Simulation summary

crystal  case  functional  remark  log10 of the uptake rate on bare Si over that on SiOCH (400 °C)  log10 of the uptake rate on bare Si over that on SiOCH (500 °C)
bare Si(100), with buckled dimers (p(2×2)) versus methylated amorphous SiO2 (a model of SiOCH), with 2.8 Si-CH3 and 1.4 OH per nm²  initial uptake of SiH4 with no inhibitor, p_precursor = 10 Pa  transition-state theory on rev-vdW-DF2//r2SCAN+rVV10 (no better than guessing on published processes)  this method missed its lab check on sticking probabilities; first steps on ideal surfaces, not a film's selectivity; one patch of a glass that a learned potential made; the slab may have a lower form; this approach missed its lab check on selectivity  9.9  8.3